First-principles data

Task: estimate the PBE0-D3(BJ)//ωB97X-D3(BJ) result for the gas-phase dissociative electron attachment e⁻ + IrO2H → Ir(O)H⁻ + O (remark: not checked against measurements).
Answer: 0 K thermochemical limit for the reaction 3.72 eV